Calculations on NaSrRhF6 (space group P312) with PBEsol+DMFT yield a largest paramagnetic-state d-shell local moment at long times of 0.037 Bohr magnetons and a largest instantaneous d-shell magnetic moment of 0.782 Bohr magnetons.
Calculations on Au2SnSb(11-20) surface (space group R-3m) (film thickness 14.2 Å) with SOGGA yield an electronic DOS in a window of about ±0.2 eV centered on the Fermi energy of 0.501 states/eV per atom.